r²SCAN predicts that Ir2PdSn4 in R-3m has a L* of 75, an a* coordinate in CIELAB color space of 3, a CIELAB b* of -1 and a CIE 1976 a,b chroma of 3.